DFT results

According to PBEsol, Sc4Fe3Pd (Cmmm) (remark: doubtful: it relaxed to a cell whose proportions differ from the given one's by over 8%) has an E$_f$ of -0.28 eV/atom.